reaction H2* → 2 H* on Si-terminated tetragonal MoSi2(112) precovered with 16.9 Si per nm², A = 1.24 nm²; r²SCAN+rVV10//rev-vdW-DF2 (remark: the same calculation in rev-vdW-DF2 missed its lab check on clean surfaces' barriers; the surface itself rearranges; the layer rearranges into a lower form than its reference; the layer has a lower arrangement that the search missed; counts from the reactant's rearranged layer); activation barrier from the adsorbed reactant 0.77 eV; reverse activation barrier from the separately adsorbed products 2.33 eV
elementary step SiHCl3* + * → SiHCl2* + Cl* on Mo(110); r²SCAN+rVV10//rev-vdW-DF2 (remark: the same calculation in rev-vdW-DF2 missed its lab check; the path may rise further; it probably has a faster way to split; only an estimate, as no saddle converged; further bonds break past the saddle); activation barrier from the adsorbed reactant 0.17 eV; energy of the transition state relative to the gas-phase reactant -0.57 eV
NH2(ads) → NH(ads) + H(ads) on Ir(211) with a preadsorbed NH density of 9.1 nm⁻², A = 1.09 nm²; optB88-vdW//rev-vdW-DF2 (remark: the same calculation in rev-vdW-DF2 missed its lab check on clean surfaces' barriers; the layer rearranges into a higher form than its reference, and a lower one may exist); activation barrier from the adsorbed reactant 1.19 eV; reverse activation barrier from the separately adsorbed products 0.51 eV; energy of the transition state less that on the clean surface, both relative to the gas 0.88 eV
elementary step CH3NC(CH3)NC* + * → CH2NC(CH3)NC* + H* on Rh(111); rev-vdW-DF2 (remark: this method missed its lab check); activation barrier from the adsorbed reactant 0.53 eV
the reaction SiH2* → SiH* + H* on Ru(10-11); optB88-vdW//rev-vdW-DF2 (remark: the same calculation in rev-vdW-DF2 missed its lab check); activation barrier from the adsorbed reactant 0.04 eV
the reaction SiH2Cl2* → SiHCl2* + H* on Si-terminated C54-TiSi2(111) precovered with 8.8 Si per nm², 1.36 nm² cell; optB88-vdW//rev-vdW-DF2 (remark: the same calculation in rev-vdW-DF2 missed its lab check on clean surfaces' barriers); activation barrier from the adsorbed reactant 0.97 eV; reverse activation barrier from the separately adsorbed products 1.45 eV; energy of the transition state relative to the gas-phase reactant 0.52 eV